BrCl3I8 (P1) by rVV10 (remark: doubtful) => hole effective mass (harmonic mean over directions) 1.965 m_e
CsI3K2 (P-3m1) by DFT-r2SCAN => hole effective mass (harmonic mean over directions) 1.361 m_e
AgInMgSe3 (Cm) by TASK (remark: doubtful) => hole effective mass (harmonic mean over directions) 0.929 m_e
Ca4N2ClI (R-3m) by r2SCAN+D4 => hole effective mass (harmonic mean over directions) 0.777 m_e